crystal  space group  case  functional  remark  result
NiAl  Pm-3m  one F atom captured by the Al monovacancy, F adjacent to 2 Al, after one Ni hops from its regular site into the Al vacancy  PBEsol on rescaled r2SCAN geometries  not checked against measurements; the lone vacancy reconstructs, with one Ni atom moved from its own site to a site of Al  interstitial F–vacancy binding energy without zero-point correction (positive = attractive) 2.05 eV; trapping energy of interstitial fluorine at the vacancy (positive if trapping is favourable, including r2SCAN zero-point energy) 2.07 eV
aqueous conversion of [Ca(C3H2O4)(H2O)7] (square antiprismatic, singlet, ligand bound by 1 carboxyl O) to [Ca(C3H2O4)(H2O)5] (pentagonal bipyramidal, singlet, ligand bound by 2 carboxyl O)  -  balanced by liquid water; ligand, in any protonation state: malonate  PBE0-D3(BJ)/SMD//B3LYP-D4 with no outer waters  not checked against measurements  standard Gibbs energy change at 25 °C -8.3 kJ/mol
N2H4 on the (110) surface of molybdenum  -  -  detailed balance with unit sticking on RPBE//rev-vdW-DF2  the same calculation in rev-vdW-DF2 missed its lab check on binding energies  lg(k_des/s⁻¹) at T = 200 °C 8.2; lg(k_des/s⁻¹) at T = 300 °C 9.7; lg(k_des/s⁻¹) at T = 400 °C 10.7
the gas-phase reaction Se(OiPr)2 → Se(OH)(OiPr) + propene  -  -  ωB97M-V//PBE0-D3(BJ)  not checked against measurements  ΔH^‡(298 K), single step 237.1 kJ/mol; activation Gibbs energy ΔG‡ at 298 K and 1 bar for a single step 233 kJ/mol; activation Gibbs energy ΔG‡ at 500 K and 1 bar for a single step 231 kJ/mol; activation Gibbs energy ΔG‡ at 700 K and 1 bar for a single step 228 kJ/mol
reaction Ru(chd)(CO)* → Ru(chd)* + CO* on Ru(10-11)  -  chd: 1,3-cyclohexadiene  optB88-vdW//rev-vdW-DF2  this method puts whole depositions too far uphill  reaction energy with each species adsorbed separately 0.01 eV
zinc-blende GeSi  F-43m  Nb on Si's site  DD-RSH-CAM  -  r_min(Nb–Ge), charge state q = +1 2.49 angstrom; off-center distance of the Nb dopant, charge state +1 0.95 angstrom; r_min(Nb–Ge), charge state q = 0 2.49 angstrom; off-center distance of the Nb dopant, charge state 0 0.67 angstrom; r_min(Nb–Ge), charge state q = -1 2.49 angstrom; off-center distance of the Nb dopant, charge state -1 0.14 angstrom
NH(a) → H(a) + N(a) dissociation step on the Al/Sc-terminated Al3Sc(111) facet  -  -  rev-vdW-DF2  this method missed its lab check  forward activation barrier from the adsorbed reactant 1.71 eV
surface-fluorinated monoclinic HfO2(001) bearing 7.6 bridging fluorine atoms per square nanometer  -  surface Hf atom (bonded to 4 O and 2 F, and to O of the adsorbate; 0.9 Å below the adsorbate-free surface's top heavy atom) beside intact adsorbed MoO2Cl2, 0.95 nm⁻² coverage  PBEsol ΔSCF on r2SCAN+rVV10 geometries  its lab check passed, but had no case like this; one of several forms of this termination; the surface is metastable, as it has a lower form; partly dissociated, with a bond stretched by over 18%; its calibration, in a metal, may not carry over; less sure for a transition metal in a compound  Hf 4f7/2 binding energy (referenced to the vacuum level of the adsorbate-free surface, calibrated to one measured line) 22.24 eV
TiC  Fm-3m  Cu migration by the vacancy mechanism, on Ti's site, paired with a vacancy of Ti  DFT-r2SCAN  -  QTAIM (Bader) net atomic charge of Cu at the saddle point 0.49 e; local magnetic moment on Cu in the transition state 0.0 Bohr magnetons; saddle-point relaxation volume 6.0 Å^3; closest Cu-C contact in the saddle-point configuration 2.06 angstrom
the reactant complex of the gas-phase abstraction WH2Cp2 + CH3 → WHCp2 + CH4  -  doublet  ωB97X-D3(BJ)  -  r_W–H (bond cleaved in the reaction) 1.70 angstrom; W-H MBO (bond broken on reaction) 0.89; C-H bond distance (bond that forms during the reaction) 3.42 angstrom; Mayer bond index of the C-H bond that the reaction creates 0.00
wurtzite-type AlN doped with silicon on 8.33% of the cation sites and carbon on 8.33% of the anion sites  -  cell and ions relaxed to zero stress, single Al44Si4C4N44 SQS cell  DFT-PBEsol  -  longitudinal sound velocity v_33^D 10.83 km s⁻¹
dried a-SiO2 with strained, exposed Si atoms and 1.4 free OH groups per nm²  -  Cl atom (bonded to Mo; Cl-Mo 2.24 Å) of intact adsorbed MoOCl4, 0.69 nm⁻² coverage  HSE06 ΔSCF on r2SCAN+rVV10 geometries  not checked against measurements; one small patch, and a learned potential made the glass; the surface is metastable, as it has a lower form; at best metastable, as a reacted form is lower; less sure, as electrons probably drifted into a level that the hole pulls down  ΔE_B(Cl 2p3/2) relative to Mo-bonded Cl in MoOCl4 gas 0.29 eV
unsupported (100) thin film of β-phase (C2/m) Ga2O3 with a thickness of 6 cation layers  -  planes indexed in a 12.2 Å × 3.0 Å × 5.8 Å cell, no surface passivation, after in-plane cell relaxation, using pre-relaxation areas  one-shot HSE06 on r2SCAN+rVV10 orbitals and geometries  not checked against measurements; the k-mesh can miss a band edge  IP (average of both sides) 8.23 eV; E_vac − E_CBM averaged over both faces 4.09 eV; calculated band gap (counting any surface states) 4.14 eV
dissociation of TaCl4(OCH2CF3)⁻ into TaCl3(OCH2CF3)⁻ and Cl in the gas phase  -  -  ωB97M-V//ωB97X-D3(BJ)  not checked against measurements; far from the other functionals; spin-contaminated  ΔE_diss(0 K) 4.38 eV
CH2CHCH on the (111) surface of platinum  -  -  rev-vdW-DF2  -  shortest C–Pt bond length between adsorbate and surface 2.03 angstrom; intra-adsorbate C–H bond length 1.10 angstrom; longest C-C bond length in the adsorbate 1.50 angstrom
bare GaN(10-10)  -  reaction HfCl4 → HfCl3* + Cl* (dissociative adsorption), 0.99 nm² cell  r2SCAN+rVV10  -  product-state bond length of the newly formed Hf–N bond 2.13 angstrom; product-state bond length of the newly formed Cl–Ga bond 2.19 angstrom
gas-phase reaction FeCp2 + HF → FeCpF + CpH  -  -  r2SCAN-D4//PBE0-D3(BJ)  not checked against measurements  reaction enthalpy ΔH_r at T = 298 K 117.9 kJ/mol
gaseous CuCp(NH3)⁻  -  doublet, anion of: ammine(cyclopentadienyl)copper  ωB97X-D3(BJ)  more diffuse functions might bind the anion more  Cu Hirshfeld charge -0.08 e; net Hirshfeld charge on the C₅H₅ ligand -0.74 e; Hirshfeld ligand charge q(NH₃) -0.18 e; Cu Hirshfeld spin population 0.47; cyclopentadienyl ligand spin population from Hirshfeld analysis 0.11; Hirshfeld spin population on coordinated ammonia 0.42
reaction Al(N(CH3)2)(Cp)* → Al(N(CH3)2)* + (Cp)* on Al-terminated Al3Ti(110)  -  -  r2SCAN+rVV10//rev-vdW-DF2  this method puts whole depositions too far uphill  reaction energy with each species adsorbed separately 0.92 eV
wurtzite Al0.75Sc0.25N with 4.17% Mg and 4.17% Si on the cation sublattice  -  cell and ions relaxed to zero stress, single Al32Sc12Si2Mg2N48 SQS cell  DFT (LDA)  -  static dielectric constant perpendicular to c at fixed strain 9.48; clamped static relative permittivity along the c axis 12.79
aqueous cleavage of the Si-N bond of Si(OH)3-NH2 (a cluster model of silicon nitride) by water (helped by NH4⁺)  -  associative pathway, 3 additional explicit waters, etchant concentration 1 mol/L  r2SCAN-D4/SMD//B3LYP-D4  this method missed its lab check; ωB97M-V's Si-N barriers are far below those from measured etch rates  ΔG‡(25 °C, largest rise from reactants or any earlier minimum) 21.1 kJ/mol; common logarithm of the transition-state theory (TST) rate per bond per second in 1 molar etchant at 25 °C 9.1
Si(001)/SiO2/Al2O3 stack  -  O atom (bonded to 2 Si at 1.61 to 1.65 Å with an angle of 138°; 3.4 Å from the defect's centre; 0.8 Å into the amorphous SiO2 from the Si/SiO2 interface at the channel's lower face) at a Si dangling bond (backed by three Si) (charge 0; spin moment 1 μB; 0.7 Å into the Si from the Si/SiO2 interface at the channel's lower face) in a stack  DFT-HSE06  one small model of the interface  O IAO charge (ground state) -0.89 e
amorphous InGaZnO4 generated with a cooling rate of 3 K/ps  -  O atom (bonded to 1 In, 1 Ga and 1 Zn; 2.90 Å from the defect) at an O vacancy (charge 0; the missing O was bonded to 1 In, 1 Ga and 2 Zn; nearest metals Zn at 1.4 Å, Zn at 1.7 Å, In at 2.3 Å, Ga at 2.7 Å and Ga at 3.1 Å)  DFT-r2SCAN  not checked against measurements; a learned potential made the glass; includes a lasting rearrangement of the glass; with the core hole its sign may differ  initial-state chemical shift of the O 1s binding energy from its mean in the defect-free film -0.51 eV; initial-state ΔBE(O 1s) vs. the same atom without the defect -0.25 eV
α-Al2O3  R-3c  O self-interstitial, charge +1, spin 1/2, about C1 symmetry, nucleus: O with 4 Al at 1.87 to 1.99 Å, 2.34 Å from the atom with the most spin  DFT-HSE06  -  ¹⁷O A-tensor eigenvalue of smallest magnitude -0.11 MHz; ¹⁷O principal hyperfine coupling constant (middle by magnitude) -0.17 MHz; ¹⁷O A-tensor eigenvalue of largest magnitude -20.8 MHz; core spin-polarisation contribution to A_iso(¹⁷O) 5.37 MHz